First-principles data

- Al at the Σ3 (111) symmetric tilt boundary about [1-10] in bcc Mo, 1.45 solute atoms per nm²: r2SCAN (remark: this method missed its lab check) ΔE_seg of the lowest-energy segregation site vs. the most stable bulk Mo site (negative = favourable) -0.24 eV